Computed values

Compound  System  Functional  Remark  Average inverse relaxation time for phonon-defect scattering at 0.5 THz [ns⁻¹]  Average inverse relaxation time for phonon-defect scattering at 1 THz [ns⁻¹]  Average inverse relaxation time for phonon-defect scattering at 1.5 THz [ns⁻¹]  Average inverse relaxation time for phonon-defect scattering at 2 THz [ns⁻¹]  Average inverse relaxation time for phonon-defect scattering at 3 THz [ns⁻¹]
indium phosphide (InP)  Li_i defect, q = +1, defect density 1×10²⁰ cm⁻³, without phonon-carrier scattering  r2SCAN + T-matrix and Boltzmann transport  this method missed its lab check on dopants that give free carriers; the defect's scattering is probably a little low  0.011  0.32  4.2  31  42